According to r2SCAN meta-GGA, NbRh3Ga2 [P4/mmm] has a transition temperature Tc calculated with μ* set to 0.10 of 0.28 K and a transition temperature Tc calculated with μ* set to 0.16 of 0.00 K.
At the r²SCAN with spin–orbit coupling level, AgIn5S8 [F-43m] (remark: The undoped crystal's own electrons and holes change the coefficient by 10 μV/K or more up to 10¹⁹ per cm³ at 600 K and up to 10²⁰ at 900 K, and the second set's often at heavier doping and lower temperature too. Those values, of which some even have their sign reversed, hang on the gap, and on giving electrons and holes the same relaxation time. r2SCAN usually makes a gap too narrow. HSE06 gives these bands a gap of 0.95 eV) shows an intrinsic carrier concentration at 300 K of 6e+15 per cm³, an intrinsic carrier concentration at 600 K of 1.1e+18 per cm³ and an intrinsic carrier concentration at 900 K of 7e+18 per cm³.
According to r²SCAN+rVV10 and r²SCAN, Mg3ZnTe4 [P-43m] has a highest electromechanical coupling k² in the thickness-shear mode of 0.7 %, a maximum effective transverse piezoelectric coefficient e31,f of 0.11 C m⁻² and a max. energy harvesting FoM of 0.2 GPa.
According to HSE06 with spin–orbit coupling, holes in Ga2GeO5 [Pnnm] (remark: The holes are so heavy that they may hop rather than move in bands, which the calculation assumes) has a (PF/τ)_max (300 K) of 11 ×10¹⁰ W/(m K² s), a (PF/τ)_max (600 K) of 12 ×10¹⁰ W/(m K² s) and a (PF/τ)_max (900 K) of 14 ×10¹⁰ W/(m K² s).
At the HSE06 with spin–orbit coupling level, CaAuScSe3 [P21/m] shows an undoped σ/τ along the least conducting axis at 300 K of 0.0083 ×10¹⁸ per Ω m s, an undoped σ/τ along the least conducting axis at 600 K of 0.095 ×10¹⁸ per Ω m s and an undoped σ/τ along the least conducting axis at 900 K of 0.24 ×10¹⁸ per Ω m s.
At the r²SCAN+rVV10 level, AgAlSe2 [P4_2/m] shows an average vibrational frequency of the silver atoms of 75 1/cm, an average vibrational frequency of the aluminum atoms of 306 1/cm and an average vibrational frequency of the selenium atoms of 145 1/cm.
At the r2SCAN meta-GGA level, MgGa2O4 [P4_122] (temperature: 300 K) shows a κL of 28 W/(m K), an isotopically pure lattice thermal conductivity of 28 W/(m K), a lattice thermal conductivity of a polycrystal with 100 nm grains of 9.9 W/(m K), a lattice thermal diffusivity of 9.4 mm²/s, a ρc_v of 2.99 MJ/(m³ K) and a heat-capacity-weighted anharmonic phonon linewidth as a percentage of frequency of 0.96. Experiment gives MgGa2O4 (spinel, Fd-3m) a thermal conductivity of 16.26 W/(m K) (single crystal, 298 K).
At the r²SCAN+rVV10 level, Sn6Se5S [C2/m] (remark: has imaginary modes) shows a minimum phonon frequency (negative if imaginary) of -54 1/cm.
According to r²SCAN with spin–orbit coupling, holes in BaO2 [C2/c] has a thermopower S with 1e+18 carriers/cm³ at 300 K of 756 μV K⁻¹, a thermopower S with 1e+19 carriers/cm³ at 300 K of 558 μV K⁻¹, a thermopower S with 1e+20 carriers/cm³ at 300 K of 360 μV K⁻¹ and a thermopower S with 1e+21 carriers/cm³ at 300 K of 173 μV K⁻¹.
According to r2SCAN meta-GGA, AgZn2AlO4 [I-42m] has an electron polaron coupling constant α of 1.02, an electron polaron binding energy of 63 meV, a polaron effective mass m*p (electron) of 0.33 mₑ, a Frohlich coupling strength for holes of 3.18, a hole polaron binding energy of 200 meV and a polaron mass for holes of 5.0 mₑ.
At the r2SCAN meta-GGA level, ScZrAl4 [F-43m] shows an energy of the highest-frequency phonon mode of 60 meV.
According to r²SCAN+U, Ba3MnHf2O9 [P-3m1] has a cV(298 K) of 0.316 J g⁻¹ K⁻¹.
According to r²SCAN with spin–orbit coupling, n-type carriers in Ba4In6O13 [Iba2] (remark: The undoped crystal's own electrons and holes change the coefficient by 10 μV/K or more up to 10¹⁸ per cm³ at 900 K, and the second set's often at heavier doping and lower temperature too. Those values hang on the gap, and on giving electrons and holes the same relaxation time. r2SCAN usually makes a gap too narrow. HSE06 gives these bands a gap of 1.65 eV) has a thermopower S with 1e+18 carriers/cm³ at 300 K of -332 μV K⁻¹, a thermopower S with 1e+19 carriers/cm³ at 300 K of -151 μV K⁻¹ and a thermopower S with 1e+20 carriers/cm³ at 300 K of -42 μV K⁻¹.
At the r2SCAN meta-GGA level, K2Ti4O9 [C2/m] (temperature: 300 K) shows a median phonon group velocity (heat-carrying modes, minimum-κ direction) of 2.4 km/s and a median relaxation time of heat-carrying phonons along the lowest-κ direction of 9.8 ps.
According to r2SCAN meta-GGA, MgZnS2 [Cm] (remark: signs depend on the cell's orientation) has a piezoelectric stress coefficient e31 of -0.23 C m⁻², a piezoelectric stress coefficient e32 of 0.10 C m⁻², a piezoelectric stress coefficient e33 of 0.15 C m⁻² and a piezoelectric stress coefficient e35 of -0.05 C m⁻².
At the r2SCAN meta-GGA level, alpha-TeO2 shows a n (E ⊥ c) of 2.191 and a nc of 2.332. Experimentally, TeO2 (P41212) has a refractive index of 2.314 (paratellurite, single crystal, at 510.6 nm, in the basal plane) and a refractive index of 2.4112 (paratellurite, at 632.8 nm, along c, 298 K).
According to r²SCAN+rVV10, Rb2PdP2 [Cmcm] (at 300 K) has an upper cut-off frequency enclosing 50% of the integrated spectral thermal conductivity κ(ω) of 37 1/cm and an upper cut-off frequency enclosing 90% of the integrated spectral thermal conductivity κ(ω) of 117 1/cm.
According to r²SCAN+U, Bi2Fe4O9 [Pbam] (temperature: 600 K) has a cubic anharmonic force as a percentage of the harmonic force at classical thermal displacements of 24, a percent of heat-carrying phonon scattering due to four-phonon processes of 23 and a 100 × κC/(κP + κC) of 32.
At the r2SCAN meta-GGA level, Ag4TeO5 [I4/m] shows a phonon free energy at 50 K of 47 meV atom⁻¹, a phonon free energy at 100 K of 42 meV atom⁻¹, a phonon free energy at 200 K of 24 meV atom⁻¹, a phonon free energy at 298 K of -3 meV atom⁻¹, a phonon free energy at 600 K of -125 meV atom⁻¹ and a phonon free energy at 1000 K of -345 meV atom⁻¹.
According to r2SCAN meta-GGA, SrAl2Ge2O8 [P-3] has an average vibrational frequency of the strontium atoms of 121 1/cm, an average vibrational frequency of the aluminum atoms of 489 1/cm, an average vibrational frequency of the germanium atoms of 307 1/cm and an average vibrational frequency of the oxygen atoms of 479 1/cm.
At the HSE06 with spin–orbit coupling level, HgZnS2 [P-4m2] shows an intrinsic Seebeck coefficient at 900 K of -553 μV K⁻¹.
According to r²SCAN with spin–orbit coupling, n-type carriers in Pm2O3 [P-3m1] has a thermopower S with 1e+18 carriers/cm³ at 900 K of -685 μV K⁻¹, a thermopower S with 1e+19 carriers/cm³ at 900 K of -488 μV K⁻¹, a thermopower S with 1e+20 carriers/cm³ at 900 K of -295 μV K⁻¹ and a thermopower S with 1e+21 carriers/cm³ at 900 K of -142 μV K⁻¹.
At the r2SCAN meta-GGA level, B2 RuSi (temperature: 300 K) shows a cubic anharmonic force as a percentage of the harmonic force at classical thermal displacements of 15, a percent of heat-carrying phonon scattering due to four-phonon processes of 5 and a 100 × κC/(κP + κC) of 1.
According to r2SCAN meta-GGA, Sr2Ca2P2O [I4/mmm] has a mean energy of the longitudinal polar phonons of 38 meV.